Calculated properties

With DD-PBE0+SOC, we obtain for HgZn3S2Se2 (#6) (+3% strain applied along the [100] axis) a calculated E_g of 1.59 eV.
Calculations on Zr3PbO8 (P-43m) with DFT (PBEsol) yield a static relative permittivity of 34.9.
With r2SCAN meta-GGA, we obtain for RbBrF2 (P63/mmc) an average electronic part of the relative permittivity of 2.110, an orientationally averaged refractive index in the long-wavelength limit of 1.453 and a refractive index difference n_e − n_o of 0.202.
With r²SCAN+D3(BJ)-ATM+SOC, we obtain for MgYIr2Ga2 (#164) (under biaxial strain of +2% in the (0001) plane, other dimensions fixed) a density of states within about 0.2 eV of the Fermi energy of 0.249 states/eV per atom, a total energy per atom referenced to zero strain of 15.40 meV per atom and an average in-plane stress (tensile positive) of 6.646 GPa.
With HSE06 hybrid DFT, we obtain for paramontroseite VO2 (#62) (+2% equibiaxial strain in (001)) (remark: doubtful) a calculated E_g of 1.19 eV. As measured, unstrained VO2 (monoclinic, P21/c) has an optical gap of 0.62 eV (semiconducting phase, just below the 340 K transition, optical measurements).
With rVV10, we obtain for ZrSn2S4Se2 (#8) a ΔH_f of -0.78 eV per atom.
Calculations on LaZnSi (#109) with DFT (PBEsol) (remark: without LO-TO splitting) yield an ω_max(Γ) of 319 1/cm.
With DFT (PBEsol), we obtain for Sn6SiO8 (#216) (at p = 5 GPa) (remark: without LO-TO splitting) an ω_max(Γ) of 883 1/cm.